First-principles data

Crystal & Symmetry & System & Theory & Remark & Result \\
\hline
tetragonal O$_4$PdTi & I4$_1$md, #109 & titanium self-interstitial (Ti$_{\mathrm{i}}$), reservoirs: phases into which the host would decompose & r2SCAN with HSE06 band edges & further charges may be stable & formation energy ΔE$_f$ with the Fermi level at the center of the bandgap 1.61 eV \\
Y3InO & P-1 & - & r2SCAN+rVV10 & - & Drude plasma frequency 1.02 eV; Fermi-surface rms average of v$_F$ 1.82 ×10⁵ m/s; figure of merit ρ$_{0λ}$ 91.3 ×10⁻¹⁶ Ω m²; lowest Drude plasma frequency 0.91 eV; ω$_p$,max 1.15 eV; resistivity × MFP along the best axis 73.7 ×10⁻¹⁶ Ω m² \\
Bi2Ge3S6 & R3m & - & HSE06 with spin–orbit coupling & - & intrinsic Seebeck coefficient along the c axis at 300 K 5 uV/K; intrinsic Seebeck coefficient along the c axis at 600 K 16 uV/K; intrinsic Seebeck coefficient along the c axis at 900 K 34 uV/K \\
rhombohedral Al$_3$Au$_6$Ca$_2$ & R-3c, #167 & 197Au Mössbauer spectrum & r2SCAN & - & quadrupole splitting ΔE$_Q$ of Au 2.18 mm/s; electric field gradient (EFG) V$_{zz}$ at gold nuclei 19.3 ×10²¹ V/m²; asymmetry parameter of the electric field gradient at Au 0.62 \\
V3Co2Pt2 & Cmmm & - & r2SCAN & - & maximum ρλ over the transport axes 30.3 ×10⁻¹⁶ Ω m²; spin polarisation of the current -17 % \\
triclinic C$_{30}$H$_{16}$N$_4$ & P-1, #2 & - & r2SCAN+rVV10 shifted to the HSE06 gap & - & direct-transition absorption coefficient α(589 nm) 44 per μm \\
tetragonal CrPt$_6$Ta & P4/mmm, #123 & - & r2SCAN with spin–orbit coupling & - & orbital magnetic moment of tantalum with spins along c -0.041 μB; m$_{orb}$(Ta) for M ∥ a -0.030 μB; m$_{orb}$(Cr) for M ∥ a 0.060 μB \\
hexagonal MoOs$_3$ & P6$_3$/mmc, #194 & 189Os Mössbauer spectrum & r2SCAN & - & e²qQ for Os -5.03 mm/s; electric field gradient (EFG) V$_{zz}$ at osmium nuclei -7.06 ×10²¹ V/m²; asymmetry parameter of the electric field gradient at Os 0.21 \\
hexagonal Gd$_3$In$_3$Pt$_2$ & P-62m, #189 & - & r2SCAN & - & electric field gradient (EFG) V$_{zz}$ at platinum nuclei 31.1 ×10²¹ V/m²; asymmetry parameter of the electric field gradient at Pt 0.01 \\
trigonal AuPdPt & P3m1, #156 & - & r2SCAN & - & electric field gradient (EFG) V$_{zz}$ at gold nuclei -0.63 ×10²¹ V/m²; asymmetry parameter of the electric field gradient at Au 0.00; absolute value of the nuclear quadrupole coupling constant of gold 8.27 MHz; frequency of the uppermost Au NQR line 4.14 MHz \\
RhPd2In3 & P4/mmm & - & r2SCAN & - & second-order elastic constant C$_{11}$ 166 GPa; second-order elastic constant C$_{12}$ 132 GPa \\
ZrTi3Fe4 & P4/mmm & - & r2SCAN & - & mean spins by Hirshfeld partitioning (Fe) 1.70 μB \\